When the 155Gd Mössbauer parameters of GdKNaO5Ta [P4/nmm, No. 129] is calculated with DFT (r2SCAN), the Gd isomer shift relative to the SmPd3 source is 0.60 mm/s, the eQV_zz(Gd) is 1.57 mm/s, the principal EFG component Vzz at the Gd site is 3.56 ×10²¹ V/m² and the gadolinium electric field gradient (EFG) asymmetry parameter is 0.00.

When Br6CeSe4 [P-1, No. 2] is calculated with r²SCAN+rVV10, the hole effective mass mh* at 2° from [001] is 1.1 m₀, the hole mass 3° off the (010) normal is 4.7 m₀ and the hole effective mass at 11° from the a axis is 7.9 m₀.

We ran hybrid DFT (HSE06) on C2H6KNO4S2 [P21/c] and found that its calculated band gap Eg is 7.24 eV.

When C10H21NO3 [P2_1, No. 4] is calculated with r²SCAN+rVV10, the principal EFG component Vzz at the N site is 4.04 ×10²¹ V/m², the nitrogen electric field gradient (EFG) asymmetry parameter is 0.07, the magnitude of the N quadrupole coupling constant is 2.00 MHz and the highest N NQR frequency is 1.53 MHz.

We ran DFT (r2SCAN) on CoFeSc4 [P4/mmm, No. 123] and found that its spectral reflectance R(λ) at 450 nm is 44 %, its spectral reflectance R(λ) at 550 nm is 45 %, its spectral reflectance R(λ) at 633 nm is 54 % and its spectral reflectance R(λ) at 650 nm is 56 %.

When NiRuSi [Pnma] is calculated with DFT (r2SCAN), the unscreened plasma frequency is 2.43 eV, the r.m.s. Fermi speed is 2.05 ×10⁵ m/s, the ρ·λ is 17.9 ×10⁻¹⁶ Ω m², the plasma frequency along the direction where it is lowest is 2.38 eV, the Drude plasma energy (maximum over directions) is 2.49 eV and the product of resistivity and electron mean free path along the most favourable axis is 16.8 ×10⁻¹⁶ Ω m².

When MgNiZn [I4mm, No. 107] is calculated with DFT (r2SCAN), the dNN(Ni–Zn) is 2.45 angstrom and the dNN(Mg–Ni) is 2.66 angstrom.

When rutile O2Pd is calculated with DFT (r2SCAN), the ρλ figure of merit along the worst transport axis is 17.0 ×10⁻¹⁶ Ω m² and the degree of transport spin polarisation is 1 %.

We ran DFT (r2SCAN) on Rh2Ta [C2/m, No. 12] and found that its interband contribution to ε2 at 0.5 eV is 53, its interband contribution to ε2 at 0.75 eV is 50, its interband contribution to ε2 at 1 eV is 43, its interband contribution to ε2 at 1.25 eV is 32, its interband contribution to ε2 at 1.5 eV is 30 and its interband contribution to ε2 at 2 eV is 29.

We ran DFT (r2SCAN) on AgAuLa2 [Pmn2_1, No. 31] and found that its real part of the dielectric function at 633 nm is -8.1 and its absorptive part ε2 of the complex permittivity for 633 nm light is 13.

When InSbSe3 [Pnma] is calculated with r²SCAN+rVV10, the electron band mass is 0.39 m₀.

We ran DFT (r2SCAN) on LaSbF8 [P21/m] and found that its first-order pressure coefficient of the electronic gap is 4.3 meV/GPa, its calculated derivative of the band gap with respect to ln V is -0.13 eV, its calculated direct band gap deformation potential ∂Eg,dir/∂ln V is -0.13 eV and its K is 30.4 GPa.